{"compound": "amorphous InGaZnO4 of low density (5.53 g/cm³)", "system": "O atom (bonded to 2 In and 2 Zn; 3.59 Å from the defect) at interstitial H (charge +1; as a hydroxyl; nearest metals Zn at 2.3 Å, Ga at 2.5 Å, In at 2.6 Å, Zn at 2.8 Å and In at 2.9 Å)", "method": "r²SCAN", "remark": "not checked against measurements; a learned potential made the glass; without the cell's charged background, about 0.2 eV higher per unit of positive charge; with the core hole its sign may differ", "initial-state ΔBE(O 1s) vs. the O mean in the defect-free film [eV]": 0.18, "O 1s binding energy shift in the initial-state approximation, relative to the same atom without the defect [eV]": 0.36}